First-principles data

Lu2TiO5 [Pnma]
functional: r²SCAN
bulk modulus: 156 GPa

RaSn3O4 [P-62c]
functional: r²SCAN
E_f: -1.82 eV atom⁻¹

cubic TaTi₃N [Pm3̄m]
functional: r2SCAN+rVV10
net magnetization: 0.00 μB/atom

Mn2O(BO3) [P21/c]
functional: r2SCAN+U
calculated E_g (Li-filled): 2.52 eV

cubic NbPa₁₅N₁₆ [Im3̄m], nonmagnetic calculation
functional: r²SCAN
E_f: -1.74 eV atom⁻¹

La31Bi [Pm-3m], compare: elements
functional: RPBE
RPBE equilibrium volume: 38.22 Å^3/atom
energy of formation E_f at the RPBE level: -0.041 eV atom⁻¹

CaAuCd [Pnma], (112) surface
functional: r²SCAN
work function φ: 3.46 eV

cubic gadolinium zirconate [Fd3̄m]
functional: HSE
calculated minimum vertical gap between the valence and conduction bands: 4.66 eV

triclinic WZr₁₅Ca₁₆O₄₈ [P1̄]
functional: r2SCAN0
volume: 12.7 Å^3/atom

MoSi2-type Hf2Cu [I4/mmm], (100) surface
functional: r²SCAN
work function φ: 3.59 eV

rhombohedral ordered GeTe₀.₂Se₀.₈ [R3m]
functional: r2SCAN+rVV10
rigidity modulus: 27 GPa
Young's modulus E: 65 GPa

GdBiS3 [R3c]
functional: r2SCAN+rVV10
electron effective mass m*: 0.91 mₑ